Task: estimate the DFT-PBE result for NbZrO4 (P-4m2) (+1.5% biaxial strain in the (100) plane).
Answer: near-Fermi-level density of states (DOS, window half-width ≈ 0.2 eV) 0.656 states/eV per atom, E_strained − E_unstrained 3.546 meV per atom and half-trace of the in-plane stress tensor (compression negative) 3.533 GPa